Calculated properties

Task: estimate the PBEsol ΔSCF on r2SCAN+rVV10 geometries result for a surface Si atom (bonded to 3 Si, and to F of the adsorbate; 0.3 Å below the adsorbate-free surface's top heavy atom; one of 2 alike) beside reacted XeF2 (split into Xe (with no bond to the surface) and 2 × F (on Si)) on clean Si(100)-p(2×2) surface with asymmetric dimers (0.85 nm⁻² coverage) (remark: its lab check passed, but had no case like this; other products may be lower).
Answer: Si 2p3/2 XPS binding energy referred to the vacuum level of the surface before adsorption and calibrated to a single measured peak 105.26 eV and Si 2p3/2 core-level shift with respect to the substrate line 0.92 eV

Task: estimate the PBEsol ΔSCF on r2SCAN+rVV10 geometries result for a surface Si atom (bonded to 3 O, and to Cl of the adsorbate; 1.2 Å below the adsorbate-free surface's top heavy atom) beside reacted AlCl3 (split into AlCl2 (on O) and Cl (on Si)) on dried amorphous SiO2 substrate with exposed, strained silicon sites and 1.4 × 10¹⁴ free OH groups per cm² (0.69 nm⁻² coverage) (remark: its lab check passed, but had no case like this; one small patch, and a learned potential made the glass; the surface is metastable, as it has a lower form; other products may be lower).
Answer: Si 2p3/2 XPS binding energy referred to the vacuum level of the surface before adsorption and calibrated to a single measured peak 108.82 eV and Si 2p3/2 core-level shift with respect to the substrate line 0.25 eV